Calculated properties

Formula	Space group	Case	Functional	Remark	Result
hydroxylated monoclinic ZrO₂(001) with 7.5 bridging OH per nm²	-	etch step *Zr + *OH + HF(g) + H2O(g) → *Zr-F + H2O(g) + H2O(g) (HF turning OH into H2O, with H2O as the proton's relay), 1.07 nm² supercell	r²SCAN+rVV10	not checked against measurements	E(slab with both reactants co-adsorbed) − E(slab) − ΣE(isolated molecules) -1.71 eV; ΔE (separated reactants → separated products) 0.11 eV; ΔE_rxn (separated reactants → separated products, best site found) -0.49 eV; adsorbed product complex energy with respect to the isolated reactants -1.38 eV
InAl3P4	P-43m	Cu on In's site, an ordered alloy	HSE06	-	nearest-neighbour Cu–P distance, charge state +1 2.35 Å; displacement of Cu from the lattice site in charge state +1 0.01 Å; nearest-neighbour Cu–P distance, charge state 0 2.31 Å; displacement of Cu from the lattice site in charge state 0 0.08 Å; nearest-neighbour Cu–P distance, charge state -1 2.33 Å; displacement of Cu from the lattice site in charge state -1 0.01 Å
bare tetragonal W₂N(001), of the β-Mo₂N type	-	ordered monolayer of the amine C8H19N (R-NH2 → RNH2*, R = octyl), 3.64 × 10¹⁴ molecules/cm², 2 per cell	optB88-vdW on rev-vdW-DF2 geometries	not checked against measurements; noisy by about 0.05 eV	work function of the bare surface 4.23 eV
isolated Sn adatom at the B-type step (triangular microfacet) on Ir(111)	-	-	transition-state theory on PBEsol with r²SCAN+rVV10's prefactor	the same calculation in r2SCAN+rVV10 missed its lab check on barriers	hop frequency per pathway on the terrace at 25 °C 6.2e+09 s⁻¹; hop frequency per pathway on the terrace at 100 °C 1.9e+10 s⁻¹; hop frequency per pathway on the terrace at 250 °C 6.5e+10 s⁻¹
gaseous Mo(CO)4(SMe2)	-	name: tetracarbonyl(dimethyl sulfide)molybdenum	G0W0@ωB97X-D3(BJ)//ωB97X-D3(BJ)	not checked against measurements	EB of occupied level 19 (numbered from the HOMO, degenerate levels grouped) 18.3 eV; EB of occupied level 20 (numbered from the HOMO, degenerate levels grouped) 18.6 eV; EB of occupied level 21 (numbered from the HOMO, degenerate levels grouped) 20.6 eV; EB of occupied level 22 (numbered from the HOMO, degenerate levels grouped) 23.7 eV; EB of occupied level 23 (numbered from the HOMO, degenerate levels grouped) 26.0 eV; EB of occupied level 24 (numbered from the HOMO, degenerate levels grouped) 33.3 eV
rutile-structured TiO₂ with O-site S substitution (1 in 16 f.u.)	-	stress-free, space group Fmm2, the ideal rutile cell's axes a ≤ b	PBEsol on r²SCAN+rVV10 geometries	not checked against measurements; the rutile cell can't hold a distortion that may lower it	mean Ti Born charge Z* parallel to a 5.89 e; mean titanium dynamical effective charge along the b axis 5.89 e; average dynamical effective charge of titanium in the c direction 7.47 e; mean O Born charge Z* parallel to a -2.98 e; mean oxygen dynamical effective charge along the b axis -2.98 e; average dynamical effective charge of oxygen in the c direction -3.77 e
a Si dangling bond (backed by three Si) near the interface of HfSiO4 on Si(001)	-	0.6 Å into the Si from interface 1, the upper (001) face of Si against HfSiO4, total charge 0, reaction: Si-H → bare Si + H on a nearby anion	HSE06	one path at one site in one model; this method missed its lab check	forward activation energy 1.93 eV; reverse barrier 0.10 eV; energy difference between final and initial states, E_f − Ei 1.84 eV
α-Ga₂O₃:W (R-3c) with W_Ga on 6.25% of Ga sites, 2.6×10²¹ cm⁻³	-	neutral dopants in a periodic supercell, undoped r2SCAN lattice parameters, without SOC	r2SCAN	not checked against measurements	ΔEV on doping (host-core aligned) -0.086 eV; unfolded spectral weight of the valence band maximum 94 %; W contribution to the valence band maximum 0.3 %; minority-spin VBM minus majority-spin VBM 0.026 eV